Formula; System; Theory; Remark; Result
reaction Hf(N(CH3)2)(NH2)(Cp)* → Hf(N(CH3)2)(Cp)* + NH2* on Hf/N-terminated HfN(100); -; harmonic transition-state theory on r2SCAN+rVV10//rev-vdW-DF2; the same calculation in rev-vdW-DF2 missed its lab check on barriers; "log10 k_fwd (s⁻¹) at 200 °C 1.5; log10 k_fwd (s⁻¹) at 300 °C 3.6; log10 k_fwd (s⁻¹) at 400 °C 5.1; common logarithm of the rate constant of the back reaction in s⁻¹ per site, at 300 °C and unit coverages 7.1"
the reaction CO* → C* + O* on Mo(110) precovered with 8.9 Cl per nm²; 1.12 nm² cell; harmonic transition-state theory on rev-vdW-DF2; "this method missed its lab check on clean surfaces' barriers; the barrier may be too high, as the path starts above the reactants' lowest state"; "log10 k_fwd (s⁻¹) at 200 °C -1.8; log10 k_fwd (s⁻¹) at 300 °C 0.6; log10 k_fwd (s⁻¹) at 400 °C 2.4"
(CH3)3CNH2* → CH3C(CH2)(CH3)NH2* + H* on Cp-precovered Ru(0001) (1.9 Cp/nm²); 1.59 nm² cell; harmonic transition-state theory on r2SCAN+rVV10//rev-vdW-DF2; "the same calculation in rev-vdW-DF2 missed its lab check on clean surfaces' barriers; may be too fast, as any rise to the separated fragments isn't counted"; "log10 k_fwd (s⁻¹) at 200 °C 7.0; log10 k_fwd (s⁻¹) at 300 °C 7.9; log10 k_fwd (s⁻¹) at 400 °C 8.5"
reaction AlH3(N(CH3)3)* → AlH3* + N(CH3)3* on Al-terminated Al3Ti(110) precovered with 6.4 I per nm²; 1.4 nm² cell; harmonic transition-state theory on RPBE//rev-vdW-DF2; "an adsorbed state may be short-lived; the layer has a lower arrangement that the search missed; only an estimate, as no saddle converged; may be too fast, as any rise to the separated fragments isn't counted; the reactant is unbound in this method, so this means little"; "log10 k_fwd (s⁻¹) at 200 °C 10.2; log10 k_fwd (s⁻¹) at 300 °C 11.0; log10 k_fwd (s⁻¹) at 400 °C 11.6"
reaction SiI2N(C(CH3)(NCH(CH3)2))(CH(CH3)2)* → SiIN(C(CH3)(NCH(CH3)2))(CH(CH3)2)* + I* at the Ni/Si-terminated NiSi(010) surface, with lattice constants b < a < c; -; harmonic transition-state theory on RPBE//rev-vdW-DF2; may include a sideways shift of the top layer, which this method favours; "log10 k_fwd (s⁻¹) at 200 °C 12.8; log10 k_fwd (s⁻¹) at 300 °C 12.8; log10 k_fwd (s⁻¹) at 400 °C 12.9"
elementary step CH3NH2* + * → CH2NH2* + H* on NiAl(100) with Al termination; -; harmonic transition-state theory on RPBE//rev-vdW-DF2; -; "log10 k_fwd (s⁻¹) at 200 °C -0.8; log10 k_fwd (s⁻¹) at 300 °C 1.4; log10 k_fwd (s⁻¹) at 400 °C 3.0; common logarithm of the rate constant of the back reaction in s⁻¹ per site, at 300 °C and unit coverages -2.8; log10 of the reactive uptake coefficient per gas-surface collision at T = 300 °C -7.8"
the reaction SiHCl3* → SiHCl2* + Cl* on Si-terminated tetragonal MoSi2(112) precovered with 8.1 CO per nm²; 1.24 nm² cell; harmonic transition-state theory on r2SCAN+rVV10//rev-vdW-DF2; "the same calculation in rev-vdW-DF2 missed its lab check on clean surfaces' barriers; the surface itself rearranges; the layer rearranges into a lower form than its reference; an adsorbed state may be short-lived; the layer has a lower arrangement that the search missed; the barrier may be too high, as the path starts above the reactants' lowest state; counts from the reactant's rearranged layer; the top may be too high, as its layer is in a higher form than the reactant's; may include a further rebuilding of the surface; a lower path, on which other bonds change too, may exist; may be too fast, as any rise to the separated fragments isn't counted"; "log10 k_fwd (s⁻¹) at 200 °C -9.5; log10 k_fwd (s⁻¹) at 300 °C -5.7; log10 k_fwd (s⁻¹) at 400 °C -3.1"
surface reaction IrCl_ad → Ir_ad + Cl_ad on N/Ir(111) (N precoverage 3.9 atoms nm⁻²); 1.03 nm² cell; harmonic transition-state theory on r2SCAN+rVV10//rev-vdW-DF2; the same calculation in rev-vdW-DF2 missed its lab check on clean surfaces' barriers; "log10 k_fwd (s⁻¹) at 200 °C -2.1; log10 k_fwd (s⁻¹) at 300 °C 0.5; log10 k_fwd (s⁻¹) at 400 °C 2.3; common logarithm of the rate constant of the back reaction in s⁻¹ per site, at 300 °C and unit coverages 9.9"
reaction Rh(acac)(cod)* → Rh(acac)* + cod* on Rh(111) precovered with 0.6 acac per nm²; 1.57 nm² cell, acac: acetylacetonate, cod: 1,5-cyclooctadiene; harmonic transition-state theory on RPBE//rev-vdW-DF2; "DFT didn't follow the whole path; may be too fast, as any rise to the separated fragments isn't counted; the reactant is unbound in this method, so this means little"; "log10 k_fwd (s⁻¹) at 200 °C -3.8; log10 k_fwd (s⁻¹) at 300 °C -0.5; log10 k_fwd (s⁻¹) at 400 °C 1.8"
reaction Cu(P(CH3)3)(Cp)* → Cu(P(CH3)3)* + (Cp)* on Al-terminated θ-CuAl2(001) precovered with 3.3 (Cp) per nm²; 1.83 nm² cell; harmonic transition-state theory on r2SCAN+rVV10//rev-vdW-DF2; "the same calculation in rev-vdW-DF2 missed its lab check on clean surfaces' barriers; the barrier may be far too high, as the path may not begin at the reactant's lowest pose; the surface itself rearranges; the layer rearranges into a higher form than its reference, and a lower one may exist; the search may have missed a lower arrangement of the layer; may be too fast, as any rise to the separated fragments isn't counted"; "log10 k_fwd (s⁻¹) at 200 °C 7.6; log10 k_fwd (s⁻¹) at 300 °C 8.1; log10 k_fwd (s⁻¹) at 400 °C 8.5"
the reaction AlCl* → Al* + Cl* on Al-terminated D023-ZrAl3(110); -; harmonic transition-state theory on optB88-vdW//rev-vdW-DF2; the same calculation in rev-vdW-DF2 missed its lab check on barriers; "log10 k_fwd (s⁻¹) at 200 °C 9.5; log10 k_fwd (s⁻¹) at 300 °C 10.0; log10 k_fwd (s⁻¹) at 400 °C 10.3; common logarithm of the rate constant of the back reaction in s⁻¹ per site, at 300 °C and unit coverages 7.5; log10 of the reactive uptake coefficient per gas-surface collision at T = 300 °C 0.0"
reaction WH2Cp2* + H* → WH2(Cp)* + CpH* on W(110); -; harmonic transition-state theory on r2SCAN+rVV10//rev-vdW-DF2; "the same calculation in rev-vdW-DF2 missed its lab check on barriers; an adsorbate's ring lies on the surface, and has nearly left its metal; the saddle is only one stage's, and another may be higher; the barrier may be far too high, as the path may not begin at the reactant's lowest pose; DFT didn't follow the whole path"; "log₁₀(k1/s⁻¹), forward step, per site with θ = 1 for each adsorbed reactant, T = 200 °C -4.3; log₁₀(k1/s⁻¹), forward step, per site with θ = 1 for each adsorbed reactant, T = 300 °C -1.3; log₁₀(k1/s⁻¹), forward step, per site with θ = 1 for each adsorbed reactant, T = 400 °C 0.8"
the reaction AlH(CH3)2* → AlH(CH3)* + CH3* on Al/Sc-terminated Al3Sc(111) precovered with 2.5 Me-amd per nm²; 2.03 nm² cell, Me-amd: N,N'-dimethylacetamidinate; harmonic transition-state theory on optB88-vdW//rev-vdW-DF2; "the same calculation in rev-vdW-DF2 missed its lab check on clean surfaces' barriers; the barrier may be too high, as the path starts above the reactants' lowest state; the surface itself rearranges; the layer rearranges into a higher form than its reference, and a lower one may exist"; "log10 k_fwd (s⁻¹) at 200 °C 4.2; log10 k_fwd (s⁻¹) at 300 °C 5.5; log10 k_fwd (s⁻¹) at 400 °C 6.5; common logarithm of the rate constant of the back reaction in s⁻¹ per site, at 300 °C and unit coverages 7.1; log₁₀ of the reaction probability per gas-surface collision at 300 °C, without blocking by the layer 0.0"
reaction Co(acac)3* → Co(CH3C(O)CHC(CH2)O)(acac)2* + H* on Si-terminated CoSi2(111) precovered with 4.0 CH3 per nm²; 1.49 nm² cell, acac: acetylacetonate; harmonic transition-state theory on rev-vdW-DF2; "this method missed its lab check on clean surfaces' barriers; may be too fast, as any rise to the separated fragments isn't counted"; "log10 k_fwd (s⁻¹) at 200 °C 0.4; log10 k_fwd (s⁻¹) at 300 °C 2.5; log10 k_fwd (s⁻¹) at 400 °C 4.0; log₁₀ of the reaction probability per gas-surface collision at 300 °C, without blocking by the layer -10.6"
CH3C(CH2)NH2(ads) → CH2C(CH2)NH2(ads) + H(ads) on Al/Cu-terminated η2-CuAl(001) in the b < c < a axis setting; -; harmonic transition-state theory on rev-vdW-DF2; this method missed its lab check on barriers; "log10 k_fwd (s⁻¹) at 200 °C 1.0; log10 k_fwd (s⁻¹) at 300 °C 3.2; log10 k_fwd (s⁻¹) at 400 °C 4.8; common logarithm of the rate constant of the back reaction in s⁻¹ per site, at 300 °C and unit coverages 4.0; log10 of the reactive uptake coefficient per gas-surface collision at T = 300 °C 0.0"
the reaction TiCpCl3* → Ti(cyclo[CCHCHCHCH])Cl3* + H* on Si-terminated C54-TiSi2(111) precovered with 17.6 Ti per nm²; 1.36 nm² cell; harmonic transition-state theory on optB88-vdW//rev-vdW-DF2; "the same calculation in rev-vdW-DF2 missed its lab check on clean surfaces' barriers; the program warned about an electronic state; an adsorbed state may be short-lived; it may split as it lands; only an estimate, as no saddle converged; may be too fast, as any rise to the separated fragments isn't counted; further bonds break past the saddle"; "log10 k_fwd (s⁻¹) at 200 °C 9.3; log10 k_fwd (s⁻¹) at 300 °C 10.0; log10 k_fwd (s⁻¹) at 400 °C 10.5"
dissociation of adsorbed Ta(CH3)3(NH)Cl2 to adsorbed Ta(CH3)3Cl2 and NH on N-terminated ε-TaN(10-11); -; harmonic transition-state theory on rev-vdW-DF2; "this method missed its lab check on barriers; no saddle, and the path may rise further"; "log10 k_fwd (s⁻¹) at 200 °C -7.0; log10 k_fwd (s⁻¹) at 300 °C -3.5; log10 k_fwd (s⁻¹) at 400 °C -1.0; common logarithm of the rate constant of the back reaction in s⁻¹ per site, at 300 °C and unit coverages -14.2"
elementary step MoO2Br2* + * → MoOBr2* + O* on Mo5Si3(110) with Si termination; -; harmonic transition-state theory on RPBE//rev-vdW-DF2; it probably has a faster way to split; "log10 k_fwd (s⁻¹) at 200 °C 9.0; log10 k_fwd (s⁻¹) at 300 °C 9.8; log10 k_fwd (s⁻¹) at 400 °C 10.3; common logarithm of the rate constant of the back reaction in s⁻¹ per site, at 300 °C and unit coverages 0.7; log10 of the reactive uptake coefficient per gas-surface collision at T = 300 °C -1.6"
reaction SiH* → H* + Si* on Si-terminated Mo3Si(110) precovered with 8.9 C per nm²; 1.35 nm² cell; harmonic transition-state theory on rev-vdW-DF2; "this method missed its lab check on clean surfaces' barriers; the surface itself rearranges; the layer rearranges into a higher form than its reference, and a lower one may exist; the barrier may be far too high, as the path may not begin at the reactant's lowest pose; may include a further rebuilding of the surface"; "log10 k_fwd (s⁻¹) at 200 °C 4.7; log10 k_fwd (s⁻¹) at 300 °C 6.2; log10 k_fwd (s⁻¹) at 400 °C 7.2"